Computed values

We ran DFT (PBEsol) on ordered Ba$_{0.1}$Sr$_{0.1}$Ca$_{0.8}$ [P4/m] and found that its density is 2.094 g/cm³, its mean distance to the nearest neighbour is 3.861 Å, its lattice constant a is 8.772 Å, its lattice constant c is 5.622 Å, its mean distance from Sr to its 12 nearest neighbours is 3.934 Å and its mean distance from Ba to its 12 nearest neighbours is 3.975 Å.
When the GeSc$_2$Te$_4$(100) surface [I$\bar{4}$m2] (film thickness 11.7 Å) is calculated with DFT (PBE) (remark: doubtful: it includes the strain energy of another functional's geometry), the surface energy is 0.17 J/m².